We ran HSE06 on r2SCAN geometries on an O atom (bonded to 2 Ga and 1 Zn; 3.71 Å from the defect) at interstitial H (charge +1; as a hydroxyl; nearest metals In at 2.5 Å, Zn at 2.6 Å, In at 2.6 Å, Zn at 2.7 Å and Ga at 2.9 Å) in reduced-density amorphous InGaZnO4 (ρ = 5.53 g cm⁻³) (remark: such values missed their lab check; a learned potential made the glass; includes a lasting rearrangement of the glass) and found that its C_Q(¹⁷O) is 4.97 MHz.